formula	system	functional	remark	deformation energy of the surface [eV]	molecular deformation energy on adsorption [eV]	interaction energy of the deformed adsorbate and surface [eV]	E_ads,nl (nonlocal dispersion part of the adsorption energy) [eV]
AlMe2Cl adsorbed on AlN(10-10), with one OH on each top Al and one H on each top N	coverage 1.08 per nm², intact	r²SCAN+rVV10	the surface is metastable, as it has a lower form	0.48	0.43	-2.71	-0.34
BMe3 adsorbed on hydroxylated α-Al2O3(0001), with 15.3 bridging OH per nm²	molecular adsorption, coverage 0.73 nm⁻²	r²SCAN+rVV10	-	0.52	1.24	-2.31	-0.38